Within r2SCAN+rVV10, a neutral missing tellurium atom in Ni2SbTe2 (space group #194) (30-atom host supercell) is found to have an average DOS within approximately ±0.4 eV of the Fermi level of 0.512 states/eV per atom.
A neutral missing aluminum atom (site 1 of 2) in Al2AsSb (space group #21) (24-atom host supercell) was studied in r²SCAN (remark: doubtful), where its net μ_spin per cell equals 0.269 Bohr magnetons and its highest spin moment of any atom equals 0.038 Bohr magnetons.
A sheet of AlB2N3 was studied in GGA-PBEsol, where its average two-dimensional elastic modulus E2D equals 184.9 N/m.
Within PET-OMat-S (machine-learned potential), zirconium palladium nickel silicide (ZrPdNi2Si4) (space group #6) is found to have a volume per atom of 14.4 A^3/atom.
zirconium tantalum carbide (ZrTa6C7) (space group #12) was studied in GGA-PBEsol, where its average DOS within approximately ±0.4 eV of the Fermi level equals 0.302 states/eV per atom.
tantalum niobium carbide (TaNbC2) (space group #164) was studied in SCAN, where its average DOS within approximately ±0.4 eV of the Fermi level equals 0.406 states/eV per atom.
Within PBE0, the (11-20) surface plane of Cd2SeTe3Zn2 (space group #160) (11.1 Å slab) is found to have a VBM depth below vacuum of 6.18 eV.
A tantalum substitutional on tungsten in tungsten molybdenum oxide (WMoO6) (space group #99) (1 out of 4) was studied in GGA-PBE (remark: doubtful), where its net μ_spin per cell equals 0.132 Bohr magnetons and its highest spin moment of any atom equals 0.010 Bohr magnetons.